Simulation summary

r²SCAN gives fct CoPt an interband ε2 (3 eV) of 14 and an interband ε2 (5 eV) of 6.3.

r²SCAN gives Cu5AgAu4 in #47 an interband ε2 (0.5 eV) of 36, an interband ε2 (0.75 eV) of 13, an interband ε2 (1 eV) of 5.4, an interband ε2 (1.25 eV) of 2.9, an interband ε2 (1.5 eV) of 1.9 and an interband ε2 (2 eV) of 6.3.